Calculated properties

When CaGe2P2 (space group R-3m, No. 166) ((0001) biaxial strain, ε = +1.6%) is calculated with r²SCAN, the a is 3.881 Å, the lattice parameter c is 24.32 Å, the D_calc is 3.883 g/cc, the average nearest-neighbor distance is 2.603 Å, the shortest bond length from Ca to its first coordination sphere is 2.923 Å and the distance from Ca to its farthest first-shell neighbor is 2.923 Å.
We ran SCAN on InRb2AsBr6 (space group R-3, No. 148) and found that its harmonic average of the effective mass of holes over crystal directions is 0.049 m_0.